Within ωB97M-V/SMD//B3LYP-D4, the second transition state in the aqueous cleavage of the Ge-O bond of Ge(OH)3-OGeH3 (a cluster model of GeO2) by HF (3 further explicit waters, etchant at 1 mol/L, associative path; at this point: H transfer) is found to have a Wiberg bond index of the Ge–O bond to the leaving group of 0.55, an IAO charge on the central Ge atom of 1.76 e and an IAO charge on the leaving O of -0.87 e.

the gas-phase dissociative ionization e⁻ + GaF3(SMe2) → GaF3⁺ + Me2S + 2 e⁻ was studied in B2GP-PLYP-D3(BJ)//ωB97X-D3(BJ) (remark: not checked against measurements), where its minimum energy thermochemically required for the reaction at 0 K equals 15.43 eV.

Within PBEsol on r2SCAN geometries, slip by [001] on (110) in CuBe in Pm-3m (remark: not checked against measurements; the true top may lie between two points) is found to have a γ_usf, relaxed parallel as well as perpendicular to the slip plane of 727 mJ/m².

Within r2SCAN+rVV10 on r2SCAN geometries, an Ga atom dissolved interstitially in amorphous Si₄O₅N₂ (q = +2 e, Fermi level in mid-gap, arithmetic mean over the global-minimum sites of the cells) (remark: not checked against measurements; a learned potential made the glass; charge or spin leaves the guest in some cells) is found to have an E_sol (ref. bulk Ga) of 2.77 eV and a solution energy referenced to the isolated Ga atom of -0.26 eV.